Within scalar-relativistic CCSD(T), an isolated pair of neutral Kr and Ag atoms (lowest electronic state found, relative to the separate atoms) (remark: not checked against measurements) is found to have an interaction energy (3 Å apart) of 0.091 eV. interstitial O at the Σ11 (113)[1-10] symmetric tilt grain boundary in L12 Al3Sc (0.9 at/nm² of solute) was studied in RPBE (remark: not checked against measurements), where its segregation energy from the same sort of site in bulk Al3Sc (negative if bound) (most stable site) equals -0.98 eV. Within rev-vdW-DF2//r2SCAN+rVV10, SiH3(NEt2) adsorbed on α-quartz SiO2(0001) with 9.7 geminal silanols per nm² (molecular adsorbate, areal density 0.70 nm⁻²) (remark: the same calculation in r2SCAN+rVV10 missed its lab check) is found to have an adsorption energy (negative if bound) of -0.65 eV. MoO(acac)2(OH) adsorbed on Mo(110) (acac: acetylacetonate) was studied in optB88-vdW//rev-vdW-DF2 (remark: the same calculation in rev-vdW-DF2 missed its lab check; some starts fell apart, so it may be short-lived), where its formation energy (against Mo(s), CH4(g), H2O(g) and H2(g)) equals 3.45 eV. Within r2SCAN meta-GGA, Ni-doped Σ7 (321)[-111] symmetric tilt grain boundary in bcc W (W-site substitution at the loosest site, GB area per solute 0.94 nm²) (remark: this method missed its lab check) is found to have a segregation energy from a substitutional site in bulk W (negative if bound) of -0.14 eV. The reaction C2H5O* + H2 → EtOH + H* at a full inhibitor layer of ethanol (bound by EtOH → C2H5O* + ½ H2; 5.7 per nm²) on clean Ru(0001) (cell footprint 1.57 nm², gas pressure set to 10 Pa) was studied in transition-state theory on rev-vdW-DF2//r2SCAN+rVV10 (remark: r2SCAN+rVV10 missed its lab check on layers' densities and losses; a barrierless path may exist; a higher saddle may lie on the way; includes a rearrangement of the surface; the adsorbed molecule has a nearly broken bond; the loss may only thin the layer), where its log10 of the net rate per site in s⁻¹, ignoring competing reactions (150 °C) equals -0.2, its log10 of the net rate per site in s⁻¹, ignoring competing reactions (250 °C) equals 1.7, its log10 of the net rate per site in s⁻¹, ignoring competing reactions (350 °C) equals 1.9 and its log10 of the net rate per site in s⁻¹, ignoring competing reactions (450 °C) equals 2.0. Within rev-vdW-DF2, the reaction Rh(acac)3* + H* → Rh(acac)2* + Hacac* on Si-terminated MnP-type RhSi(011) (axes b < a < c) (Hacac: acetylacetone (enol), acac: acetylacetonate) (remark: this method puts whole depositions too far uphill) is found to have a reaction energy (each species adsorbed separately) of -2.75 eV. AlCl3 on the clean TiO2-terminated tetragonal SrTiO3(001) surface (molecular adsorbate, areal density 0.83 nm⁻²) was studied in r2SCAN+rVV10 (remark: not checked against measurements; partly dissociated, with a bond stretched by over 18%; the real surface's reconstruction is left out), where its adsorption energy (against half a free Al2Cl6 molecule) equals -3.31 eV. Within optB88-vdW//r2SCAN+rVV10, the reaction O-H* + HfCp2Cl2 → O-Hf(C5H5)Cl2* + CpH (HfCp2Cl2 = dichlorobis(cyclopentadienyl)hafnium) at a full inhibitor layer of butanethiol (bound by BuSH + OH* → C4H9S* + H2O; 3.3 per nm²), less one molecule per cell, on amorphous HfO2 surface bearing 6.7 OH groups per nm² (1.19 nm² supercell) (remark: not checked against measurements; one patch of a glass that a learned potential made) is found to have a reaction energy (from the separated reactants to the adsorbed products) of -1.40 eV and a reaction energy (from the separated reactants to the separated products) of -0.98 eV. Within rev-vdW-DF2, atomic O on the mixed Si/Ti-terminated Ti5Si3(0001) surface (remark: the program warned about an electronic state; an adsorbed atom has sunk below the surface) is found to have a shortest bond from adsorbate O to surface Ti of 2.10 Å. Within LAK + Landauer transport, Ru on Si sites of the (011) twin boundary in the C54 polymorph of TiSi2 (3.53 solute atoms per square nanometre, a-axis shortest, c-axis longest) (remark: the same calculation in r2SCAN missed its lab check on pure metals' clean boundaries; may not be converged) is found to have a specific resistance added to the clean boundary's of 1.16 fΩ m², a specific resistance of 1.98 fΩ m², a mean electron reflection probability of 54.9 % and a Landauer conductance per area of 0.2777 ×10¹⁵ S/m². the reaction MoHCp2* → MoCp2* + H* on Si-terminated Mo3Si(110) was studied in RPBE//rev-vdW-DF2 (remark: this method puts whole depositions too far uphill), where its reaction energy (each species adsorbed separately) equals 0.37 eV.